DFT results

amorphous InGaZnO4 of low density (5.53 g/cm³), O atom (bonded to 1 In and 2 Ga at 1.84 to 2.18 Å), defect-free, quenched sample 2 by r2SCAN (remark: such values missed their lab check; a learned potential made the glass) -> ¹⁷O quadrupole coupling constant (C_Q) 4.79 MHz, ηQ 0.25